| Formula | Symmetry | System | Theory | Result |
|---|---|---|---|---|
| NiPdCo4 | Amm2 | (1 1 0)-oriented surface, t_film = 5.4 Å | PBEsol | mean nearest-neighbour (NN) spacing 2.364 angstrom; vertical distance between the film's topmost and bottommost nuclei 4.526 angstrom; minimum distance between any two atoms 2.293 angstrom |
| ZnCu2AuY4 | R-3m | (10-10)-oriented surface, t_film = 7.1 Å | r2SCAN+SOC | calculated bandgap 0.0 eV |
| Co2FeSi2 | Pmma | - | MACE-MPA-0 (machine-learned potential) | E_form -0.4 eV atom⁻¹ |
| scheelite-type ZnSrF4 | - | (0 0 1)-oriented surface, t_film = 5.8 Å | HSE06 | valence band maximum below the vacuum level 9.5 eV |